Calculated properties

| crystal | theory | remark | migration barrier of the Ru_Mo–V_Mo complex in the [1-10] direction [eV] | migration barrier of the Ru_Mo–V_Mo complex in the [11-1] direction [eV] |
|---|---|---|---|---|
| Ru diffusion along the Σ3(112)[1-10] symmetric tilt GB in bcc Mo | PBEsol | the same calculation in r2SCAN missed its lab check | 1.33 | 1.37 |